Computed values

DFT (r2SCAN) gives Na1 Sn5 in P$\bar{4}$2$_1$m a Sn 5s PDOS at E$_F$ (states/eV/Sn atom) of 0.035 and a Sn 5p PDOS at E$_F$ (states/eV/Sn atom) of 0.15.
DFT (r2SCAN) gives Ru2 Sn1 Ta1 in I4/mmm a Ru 4d PDOS at E$_F$ (states/eV/Ru atom) of 0.41, a Ta 5d PDOS at E$_F$ (states/eV/Ta atom) of 0.31, a Sn 5s PDOS at E$_F$ (states/eV/Sn atom) of 0.021 and a Sn 5p PDOS at E$_F$ (states/eV/Sn atom) of 0.12.
r²SCAN+U predicts that C1 Co1 Na3 O7 P1 in P2$_1$ has a C–O nearest-neighbor distance of 1.28 Å, a P–O nearest-neighbor distance of 1.53 Å, a Co–O nearest-neighbor distance of 2.03 Å and a Na–O nearest-neighbor distance of 2.28 Å.
r²SCAN+rVV10 predicts that Au1 Bi1 Sr1 in P6$_3$mc has a bulk modulus B of 46 GPa.
DFT (r2SCAN) gives Ag3 Ga5 Mg4 in P$\bar{1}$ an intraband plasma frequency of 5.60 eV, a √⟨v_F²⟩ of 8.95 ×10⁵ m/s, a ρ·λ of 14.8 ×10⁻¹⁶ Ω m², an ω$_p$,min of 4.66 eV, a maximum plasma frequency of 6.45 eV and a ρ$_{0λ}$ along the best axis of 11.7 ×10⁻¹⁶ Ω m².
r²SCAN+rVV10 predicts that Ba1 Bi2 Hf1 in R$\bar{3}$m has a density of states at the Fermi energy of 0.18 per eV per atom.
DFT (r2SCAN) gives C2 Sc7 Sn3 in Cmmm an intraband plasma frequency of 2.19 eV, a √⟨v_F²⟩ of 2.93 ×10⁵ m/s, a ρ·λ of 31.0 ×10⁻¹⁶ Ω m², an ω$_p$,min of 2.14 eV, a maximum plasma frequency of 2.24 eV and a ρ$_{0λ}$ along the best axis of 29.8 ×10⁻¹⁶ Ω m².
r²SCAN+rVV10 predicts that Br5 Cl1 Cs2 Pa1 in I4mm has an effective mass of electrons of 7.90 m_0.
DFT (r2SCAN) predicts that Au1 In1 Nd1 in P$\bar{6}$2m has a mean imaginary part of the interband dielectric function from 800 to 2500 nm of 32.
DFT (r2SCAN) gives Au2 Pb2 Rb1 in C2/m an electric field gradient (EFG) V$_{zz}$ at rubidium nuclei of -5.02 ×10²¹ V/m², a rubidium electric field gradient (EFG) asymmetry parameter of 0.41, a Rb quadrupolar coupling constant C$_Q$ (absolute value) of 16.2 MHz, a highest NQR transition frequency for Rb of 8.33 MHz, an electric field gradient (EFG) V$_{zz}$ at lead nuclei of 21.4 ×10²¹ V/m² and a lead electric field gradient (EFG) asymmetry parameter of 0.83.
DFT (r2SCAN) predicts that Dy1 Li1 O8 W2 in P2/c has a ratio of bulk to shear moduli (K/G) of 2.57, a longitudinal wave velocity of 4.27 km/s, a transverse wave speed c$_T$ of 2.16 km/s, a mean sound velocity v$_m$ of 2.42 km/s, a Debye temperature of 314 K and a minimum lattice contribution to the thermal conductivity of 0.91 W m⁻¹ K⁻¹.
r²SCAN+rVV10 predicts that Cl6 Rb2 Se1 in Fm$\bar{3}$m has a bulk modulus B of 19 GPa.
r²SCAN shifted to the HSE06 gap+SOC gives Pb2(CO3)F2 in Pbcn a refractive index n$_a$ at 589 nm of 2.04, an index of refraction for b-polarized light (589 nm) of 2.04 and a RI at 589 nm (along c) of 1.91.
DFT (r2SCAN) gives LaSeS in I4/mmm an optical dielectric constant (real part, 633 nm) of 0.78 and an imaginary part of the dielectric function at 633 nm of 1.5.
r²SCAN+U gives Ag2 Cr1 F9 K3 in P$\bar{3}$m1 an Ag local moment of 0.31 Bohr magnetons and a Cr local moment of 2.42 Bohr magnetons.
DFT (r2SCAN) gives Al1 Cu1 O6 Te1 in P4$_2$nm a bulk modulus B of 210 GPa.
hybrid DFT (HSE06) gives CePaO4 in I41/amd a calculated band gap E$_g$ of 1.41 eV.
DFT (r2SCAN) gives Pt2GaCrO8 in Cmmm a free-carrier plasma energy without interband screening of 1.54 eV, a minimum principal-axis bare plasma energy ħω_p,min of 1.20 eV, an energy of the lowest plasmon mode of 8.95 eV, a solar absorptivity of the opaque material of 74 %, a fraction of daylight transmitted by a 10-nm-thick film of 69 % and an energy width ΔE of the hyperbolic window of 0.00 eV.
r²SCAN+rVV10 gives Pd1 S2 Se1 Si1 in C2/m an electron effective mass along the b axis of 0.34 m_0, an electron m* at 3° relative to the a–b plane normal of 0.45 m_0 and a m$_e$* at 3° from a of 3.0 m_0.
hybrid DFT (HSE06) gives La4 Te3 in C2/m a maximum magnitude of the atomic-sphere moment μ(La) of 0.18 Bohr magnetons.
DFT (r2SCAN) gives LaNiZnGa2 in Imm2 (remark: metallic, and in good metals electrons carry most of the heat) a ratio of bulk to shear moduli (K/G) of 2.25, a longitudinal wave velocity of 4.47 km/s, a transverse wave speed c$_T$ of 2.36 km/s, a mean sound velocity v$_m$ of 2.64 km/s, a Debye temperature of 296 K and a minimum lattice contribution to the thermal conductivity of 0.73 W m⁻¹ K⁻¹.
DFT (r2SCAN) gives Fe1 Ge2 Sc2 in C2/m a maximum spin moment within an atomic sphere of 2.29 Bohr magnetons.
DFT (r2SCAN) gives C1 P3 S3 Sc8 in R$\bar{3}$m an intraband plasma frequency of 3.06 eV, a √⟨v_F²⟩ of 3.71 ×10⁵ m/s, a ρ·λ of 21.9 ×10⁻¹⁶ Ω m², an ω$_p$,min of 2.83 eV, a maximum plasma frequency of 3.16 eV and a ρ$_{0λ}$ along the best axis of 20.8 ×10⁻¹⁶ Ω m².
r²SCAN shifted to the HSE06 gap gives GaTaO4 in Cmmm a refractive index n$_a$ at 589 nm of 2.18, an index of refraction for b-polarized light (589 nm) of 2.03 and a RI at 589 nm (along c) of 2.21.
DFT (r2SCAN) predicts that Ca3PtAl3Sn2 in P-62m has a DOS(E$_F$) (with SOC) of 0.31 per eV per atom.
hybrid DFT (HSE06) predicts that N3 Sr2 Ta1 in Cmc2$_1$ has a calculated band gap E$_g$ of 3.28 eV.
r²SCAN+rVV10 shifted to the HSE06 gap predicts that C$_9$H$_7$ClO$_2$ in P2$_1$/c has an E$_{onset}$ (direct absorption, α = 1/μm) of 5.81 eV, a calculated onset energy in excess of the band gap E$_g$ of 0.04 eV, an E$_{onset}$ (direct absorption, α = 10/μm) of 6.06 eV, a coefficient of direct absorption for 589 nm light of 0.00 per μm and an ideal solar cell efficiency η (thickness L = 0.5 μm, direct absorption) of 0.0 %.
DFT (r2SCAN) gives Hf1 S2 Sn1 in R$\bar{3}$m a wavelength of the dip in reflectivity of 470 nm and a reflectivity at the dip wavelength of 26 %.
DFT (r2SCAN) predicts that Cu1 Pt1 Ta1 in Imm2 has a Ta 5d PDOS at E$_F$ (states/eV/Ta atom) of 0.71, a Pt 5d PDOS at E$_F$ (states/eV/Pt atom) of 0.22 and a Cu 3d PDOS at E$_F$ (states/eV/Cu atom) of 0.080.
r²SCAN+SOC gives Cs2LiBiBr6 in Fm-3m a r²SCAN energy gap with spin-orbit interaction of 2.38 eV.
DFT (r2SCAN) predicts that Hf3 Sc1 Zr3 in P6$_3$/m has an interband ε$_2$ at 0.5 eV of 46, an interband ε$_2$ at 0.75 eV of 50, an interband ε$_2$ at 1 eV of 43, an interband ε$_2$ at 1.25 eV of 32, an interband ε$_2$ at 1.5 eV of 26 and an interband ε$_2$ at 2 eV of 26.
DFT (r2SCAN) gives Ce2 In3 Li1 in P6$_3$/mmc a mean atoms-in-molecules (AIM) basin volume for Li of 3.8 Å³, a mean atoms-in-molecules (AIM) basin volume for Ce of 25.5 Å³ and a mean atoms-in-molecules (AIM) basin volume for In of 32.4 Å³.